DFT results

Q: What does PBEsol, quasi-harmonic to first order give for chalcopyrite BCuS2?
A: The mean linear thermal expansion at 300 K by PBEsol is 7.5 10⁻⁶/K, the mean linear thermal expansion from 300 to 1000 K by PBEsol is 9.1 10⁻⁶/K, the mean Grüneisen parameter at 300 K by PBEsol is 1.20 and the thermal pressure coefficient at 300 K by PBEsol is 2.80 MPa/K.

Q: What does PBEsol, quasi-harmonic to first order give for Sc2Pt5In4 in P3m1?
A: The mean linear thermal expansion at 300 K by PBEsol is 13.7 10⁻⁶/K, the mean linear thermal expansion from 300 to 1000 K by PBEsol is 14.1 10⁻⁶/K and the mean Grüneisen parameter at 300 K by PBEsol is 2.60.

Task: estimate the PBEsol, quasi-harmonic to first order result for orthorhombic BH5Na2 in Pmc21.
Answer: mean linear thermal expansion at 300 K by PBEsol 60.7 10⁻⁶/K and mean Grüneisen parameter at 300 K by PBEsol 1.26

Q: What does PBEsol, quasi-harmonic to first order give for rhombohedral HoNaO2 in R-3m?
A: The mean linear thermal expansion at 300 K by PBEsol is 15.7 10⁻⁶/K, the mean Grüneisen parameter at 300 K by PBEsol is 1.50, the thermal expansion along a at 300 K by PBEsol is 10.6 10⁻⁶/K, the thermal expansion along b at 300 K by PBEsol is 10.6 10⁻⁶/K and the thermal expansion along c at 300 K by PBEsol is 25.9 10⁻⁶/K.

Q: What does PBEsol, quasi-harmonic to first order give for tetragonal Pd2SnTh2 in P4/mbm?
A: The mean linear thermal expansion at 300 K by PBEsol is 10.3 10⁻⁶/K, the mean linear thermal expansion from 300 to 1000 K by PBEsol is 10.6 10⁻⁶/K, the mean Grüneisen parameter at 300 K by PBEsol is 2.01 and the thermal pressure coefficient at 300 K by PBEsol is 3.57 MPa/K.

Q: What does PBEsol, quasi-harmonic to first order give for rhombohedral AlC2KO6 in R-3?
A: The mean linear thermal expansion at 300 K by PBEsol is 12.7 10⁻⁶/K, the mean Grüneisen parameter at 300 K by PBEsol is 0.90, the thermal pressure coefficient at 300 K by PBEsol is 1.97 MPa/K, the thermal expansion along a at 300 K by PBEsol is 7.8 10⁻⁶/K, the thermal expansion along b at 300 K by PBEsol is 7.8 10⁻⁶/K and the thermal expansion along c at 300 K by PBEsol is 22.6 10⁻⁶/K.

Task: estimate the PBEsol, quasi-harmonic to first order result for orthorhombic Ag2HgPd3Te2 in Pmma.
Answer: mean linear thermal expansion at 300 K by PBEsol 15.1 10⁻⁶/K, mean linear thermal expansion from 300 to 1000 K by PBEsol 15.4 10⁻⁶/K and mean Grüneisen parameter at 300 K by PBEsol 2.48

Task: estimate the PBEsol, quasi-harmonic to first order result for orthorhombic HfLu2O4S in Cmc21.
Answer: mean linear thermal expansion at 300 K by PBEsol 7.2 10⁻⁶/K, mean linear thermal expansion from 300 to 1000 K by PBEsol 8.4 10⁻⁶/K and mean Grüneisen parameter at 300 K by PBEsol 1.32

Q: What does PBEsol, quasi-harmonic to first order give for orthorhombic CsHfO3Tl in Cmcm?
A: The mean linear thermal expansion at 300 K by PBEsol is 20.9 10⁻⁶/K and the mean Grüneisen parameter at 300 K by PBEsol is 1.20.

Q: What does PBEsol, quasi-harmonic to first order give for U2Mo3Si4 in P21/c?
A: The mean linear thermal expansion at 300 K by PBEsol is 5.6 10⁻⁶/K, the mean linear thermal expansion from 300 to 1000 K by PBEsol is 6.3 10⁻⁶/K and the mean Grüneisen parameter at 300 K by PBEsol is 1.24.

Task: estimate the PBEsol, quasi-harmonic to first order result for trigonal Ca2Li10O7 in P-3m1.
Answer: mean linear thermal expansion at 300 K by PBEsol 20.3 10⁻⁶/K and mean Grüneisen parameter at 300 K by PBEsol 1.57

Task: estimate the PBEsol, quasi-harmonic to first order result for PbLu2Se4 in P2/m.
Answer: mean linear thermal expansion at 300 K by PBEsol 13.4 10⁻⁶/K, mean linear thermal expansion from 300 to 1000 K by PBEsol 13.7 10⁻⁶/K, mean Grüneisen parameter at 300 K by PBEsol 1.30 and thermal pressure coefficient at 300 K by PBEsol 1.88 MPa/K

Q: What does PBEsol, quasi-harmonic to first order give for hexagonal Be2GdScSi2 in P-6m2?
A: The mean linear thermal expansion at 300 K by PBEsol is 9.1 10⁻⁶/K, the mean linear thermal expansion from 300 to 1000 K by PBEsol is 10.4 10⁻⁶/K and the mean Grüneisen parameter at 300 K by PBEsol is 1.22.

Task: estimate the PBEsol, quasi-harmonic to first order result for rhombohedral Ca3Gd2N10Nb5 in R-3m.
Answer: mean linear thermal expansion at 300 K by PBEsol 8.6 10⁻⁶/K, mean linear thermal expansion from 300 to 1000 K by PBEsol 10.0 10⁻⁶/K, mean Grüneisen parameter at 300 K by PBEsol 1.98 and thermal pressure coefficient at 300 K by PBEsol 5.45 MPa/K

Q: What does PBEsol, quasi-harmonic to first order give for cubic B6Co21Re2 in Fm-3m?
A: The mean linear thermal expansion at 300 K by PBEsol is 7.7 10⁻⁶/K, the mean linear thermal expansion from 300 to 1000 K by PBEsol is 8.8 10⁻⁶/K, the mean Grüneisen parameter at 300 K by PBEsol is 1.74 and the thermal pressure coefficient at 300 K by PBEsol is 6.52 MPa/K.

Q: What does PBEsol, quasi-harmonic to first order give for tetragonal Al8Ni4Zr in I4/mmm?
A: The mean linear thermal expansion at 300 K by PBEsol is 11.1 10⁻⁶/K, the mean linear thermal expansion from 300 to 1000 K by PBEsol is 12.1 10⁻⁶/K, the mean Grüneisen parameter at 300 K by PBEsol is 1.71 and the thermal pressure coefficient at 300 K by PBEsol is 4.62 MPa/K.